Calculations on AgO6Se2Tl (C2/c) with r²SCAN yield an average Bader charge of Tl of 1.74 e, an average Bader charge of Ag of 0.72 e, an average Bader charge of Se of 2.05 e and an average Bader charge of O of -1.09 e.
With r²SCAN, we obtain for Mg2PdSc2 (I4/mmm) an average Bader charge of Sc of 1.33 e, an average Bader charge of Mg of -0.27 e and an average Bader charge of Pd of -2.13 e.
Calculations on AcK3Pm2Se6 (C2/m) with r2SCAN+rVV10 yield a conduction-band density-of-states effective mass of 1.2 mₑ, an effective density of states for electrons at room temperature of 3.2e+19 cm⁻³, an energy distance from the lowest conduction band to the next of 0.33 eV, an effective mass (holes) of 0.91 mₑ, a hole DOS mass mdh of 1.6 mₑ and an effective density of states in the valence band at room temperature of 5e+19 cm⁻³.
Calculations on AsSbSe3 (P2_1/m) with r2SCAN+rVV10 yield an in-plane electron mass of 0.45 mₑ, a conduction-band density-of-states effective mass of 0.35 mₑ, an effective density of states for electrons at room temperature of 5.1e+18 cm⁻³, an energy distance from the lowest conduction band to the next of 0.37 eV, an effective mass (holes) of 0.61 mₑ and a mh* (∥ layers) of 0.48 mₑ.
Calculations on AgCuNNi2 (P4/mmm) with r²SCAN yield a volume magnetization μ0M of 0.052 T and a P(EF) of -23 %.
With r²SCAN, we obtain for Ag2PdZn3 (P4/mmm) a reflectance at 450 nm of 43 %, a reflectance at 550 nm of 85 %, a reflectance at 633 nm of 92 % and a reflectance at 650 nm of 93 %.
With r2SCAN+U, we obtain for AsCNaO7V (P2_1) an abs(CQ) for As of 50.4 MHz and a highest NQR transition frequency for As of 25.2 MHz.
With r²SCAN, we obtain for Y2IrInC (P4/mmm) a reflectance at 450 nm of 50 %, a reflectance at 550 nm of 49 %, a reflectance at 633 nm of 50 % and a reflectance at 650 nm of 49 %.
With r2SCAN + spin-orbit coupling, we obtain for BiO8TaTi2 (C2/m) a valence-band spin-splitting energy of 0.00 meV, a valence-band spin-splitting coefficient α of 0.00 eV Å, a conduction-electron spin splitting of 0.00 meV and a conduction band spin splitting parameter αc of 0.00 eV Å.
With r2SCAN+rVV10, we obtain for RbTlTeSe4 (Cm) a ΔE(VB1–VB2) of 0.38 eV.
Calculations on Ce3N6Pr2Tb (C2/m) with r²SCAN yield a total magnetisation with the Pr and Tb 4f moments omitted of 0.00 μB per formula unit.
With r2SCAN+rVV10, we obtain for EuSc2Te4 (P2/m) a ρ × λ (worst axis) of 656 ×10⁻¹⁶ Ω m² and a degree of transport spin polarisation of 87 %.